Computed values

[DFT (r2SCAN)] LaNiAuSi2 (I-4m2): PDOS(EF) of lanthanum 5d orbitals per eV per atom of La = 0.48, PDOS(EF) of lanthanum 4f orbitals per eV per atom of La = 0.082, PDOS(EF) of nickel 3d orbitals per eV per atom of Ni = 0.65, PDOS(EF) of gold 5d orbitals per eV per atom of Au = 0.11, PDOS(EF) of silicon 3p orbitals per eV per atom of Si = 0.27
[DFT (r2SCAN)] Ra2MgF6 (I4/mmm): calculated direct gap Eg,dir with spin-orbit coupling included = 7.29 eV
[r2SCAN+rVV10] NaCuZrTe3 (Pnma): conduction-band effective mass = 0.70 m_0
[r2SCAN+rVV10] BaHgSn2Br8 (P-1): calculated smallest valence-to-conduction band separation at the same k-point = 2.09 eV, calculated band gap including spin-orbit coupling = 1.99 eV